Computed values

With DFT (r2SCAN), we obtain for CaNi2O4 in P21/m a D_calc of 4.71 g cm⁻³, an E_hull (compound itself excluded from the hull) of 11 meV per atom and a cohesive energy of 4.97 eV/atom.
Calculations on B2OS2 in P6_3/mmc, #194 with rev-vdW-DF2 yield a D_calc of 2.62 g cm⁻³ and an E_hull (compound itself excluded from the hull) of 4 meV per atom.
With DFT (r2SCAN), we obtain for Li2BaNd2Sc2Te6 in R-3m, #166 a D_calc of 5.67 g cm⁻³, an E_hull (compound itself excluded from the hull) of 53 meV per atom and a total density of states (TDOS) at EF of 0.37 per eV per atom.
With DFT (r2SCAN), we obtain for Ba4Au3Sn31 in R3m, #160 a D_calc of 5.87 g cm⁻³, a cohesive energy of 3.36 eV/atom and a total density of states (TDOS) at EF of 0.231 per eV per atom.